compound  system  method  atomic-sphere magnetic moment of the SiCl group at t = 128.97 fs [μ_B]  atomic-sphere magnetic moment of the SiCl group at t = 166.37 fs [μ_B]
Si0.5Ge0.5(100)-(2×1) with one H on each dimer atom, then H replaced by Cl at 1.6 per nm²  recoil ejection of SiCl from the surface, 8.05 eV of recoil energy imparted along the outward normal to the entire SiCl moiety, attached via 3 Si–Ge bonds with its Si lying 1.94 Å beneath the topmost atom, 1.22 nm² simulation cell, 0 K, single run  r2SCAN molecular dynamics  0.20  0.23